Zr5Se8 in R-3m was studied in DFT (r2SCAN), where its formation energy equals -1.59 eV/atom.

A15 Ta3Sn was studied in RPA@r2SCAN, where its formation energy equals -0.11 eV/atom.

Within rev-vdW-DF2, Ti4IrRh in P4/mmm (remark: doubtful: it includes the strain energy of another functional's geometry) is found to have a formation energy of -0.68 eV/atom.

Within DFT (PBEsol), YbGa2Al2 in I4/mmm is found to have a formation energy of -0.39 eV/atom.

BeZnCuGaSe4 in I-4 was studied in hybrid DFT (HSE06), where its formation energy equals -0.76 eV/atom.

MgHfZrPd in P4mm was studied in DFT (PBEsol), where its formation energy equals -0.40 eV/atom.

Within PET-MAD-S 1.6 (machine-learned potential), ordered OsSbTe0.25S0.75 in P1 is found to have a formation energy of -0.25 eV/atom.

Within PET-MAD-S 1.6 (machine-learned potential), Rb2InBiBr6 in R3 is found to have a formation energy of -1.43 eV/atom.

AlGaTiO5 in Cmc21 was studied in DFT (r2SCAN), where its formation energy equals -2.94 eV/atom.

Within r2SCAN+D3(BJ)-ATM, InGa2B2P5 in R3m is found to have a formation energy of -0.14 eV/atom.

Within DFT (r2SCAN), MgLa2ZrO6 in P21/c is found to have a formation energy of -3.60 eV/atom.

Within hybrid DFT (HSE06), NbPdSi in Pnma (remark: doubtful: it includes the strain energy of another functional's geometry) is found to have a formation energy of -0.82 eV/atom.

Within rev-vdW-DF2, GeBiGaTe4 in R3m is found to have a formation energy of -0.15 eV/atom.

NiPt3TiSi3 in Cmm2 was studied in hybrid DFT (HSE06) (remark: doubtful: it includes the strain energy of another functional's geometry), where its formation energy equals -0.63 eV/atom.

Cd4Zn3S7 in Imm2 was studied in r2SCAN+D3(BJ), where its formation energy equals -0.91 eV/atom.

TiCuAl in P-6m2 was studied in DFT (PBEsol), where its formation energy equals -0.30 eV/atom.

Within DFT (r2SCAN), ordered Sn0.4Si0.2Ge0.4 in Cm is found to have a formation energy of 0.09 eV/atom.

Within DFT (LDA), BaSr4SnS6 in C2/m (remark: doubtful: it includes the strain energy of another functional's geometry) is found to have a formation energy of -2.10 eV/atom.

Ca3MgLa2Pt4 in C222 was studied in DFT (PBEsol), where its formation energy equals -0.72 eV/atom.

Ca5ZnIn4 in P4/mmm was studied in hybrid DFT (HSE06) (remark: doubtful: it includes the strain energy of another functional's geometry), where its formation energy equals -0.43 eV/atom.

SrRuPF in P4/nmm was studied in r2SCAN+SOC (remark: doubtful: it includes the strain energy of another functional's geometry), where its formation energy equals -2.27 eV/atom.

Ag5Sn in R32 was studied in DFT (PBEsol), where its formation energy equals -0.04 eV/atom.

Within hybrid DFT (HSE06), Hf3Cu4Si2 in P-62m (remark: doubtful: it includes the strain energy of another functional's geometry) is found to have a formation energy of -0.51 eV/atom.

Within r2SCAN+D3(BJ), SrAuZn in Pnma is found to have a formation energy of -0.60 eV/atom.